{"compound": "Sc3Rh5B2", "space_group": "P4/mbm", "system": "(210) surface, ending in Sc2Rh (out of Sc3Rh3) over Sc and, on the other side, ending in ScRh2 (out of Sc3Rh3) over Sc", "method": "r2SCAN", "average surface formation energy [J m-2]": 2.27, "mean tensile surface stress averaged over in-plane directions [N/m]": 1.9}